When a single gas-phase pair of neutral Ar and Ti atoms (vs. E_cm, classical scattering on the repulsive part of V(r), lowest state found) is calculated with scalar-relativistic r²SCAN (remark: not checked against measurements), the diffusion cross-section Q⁽¹⁾ at E = 100 eV is 3.46 Å², the diffusion cross-section Q⁽¹⁾ at E = 300 eV is 1.96 Å², the diffusion cross-section Q⁽¹⁾ at E = 1000 eV is 0.941 Å² and the diffusion cross-section Q⁽¹⁾ at E = 3000 eV is 0.421 Å².

When a single gas-phase pair of neutral F and Br atoms (vs. E_cm, classical scattering on the repulsive part of V(r), lowest state found) is calculated with scalar-relativistic MP2 (remark: not checked against measurements), the diffusion cross-section Q⁽¹⁾ at E = 100 eV is 2.60 Å², the diffusion cross-section Q⁽¹⁾ at E = 300 eV is 1.61 Å², the diffusion cross-section Q⁽¹⁾ at E = 1000 eV is 0.774 Å² and the diffusion cross-section Q⁽¹⁾ at E = 3000 eV is 0.347 Å².

When a single gas-phase pair of neutral Mn and Ag atoms (vs. E_cm, classical scattering on the repulsive part of V(r), lowest state found) is calculated with scalar-relativistic ωB97M-V (remark: not checked against measurements), the diffusion cross-section Q⁽¹⁾ at E = 100 eV is 4.13 Å², the diffusion cross-section Q⁽¹⁾ at E = 300 eV is 2.52 Å², the diffusion cross-section Q⁽¹⁾ at E = 1000 eV is 1.39 Å² and the diffusion cross-section Q⁽¹⁾ at E = 3000 eV is 0.744 Å².

We ran scalar-relativistic MP2 on a single gas-phase pair of neutral H and W atoms (vs. E_cm, classical scattering on the repulsive part of V(r), lowest state found) (remark: not checked against measurements) and found that its diffusion cross-section Q⁽¹⁾ at E = 100 eV is 1.18 Å².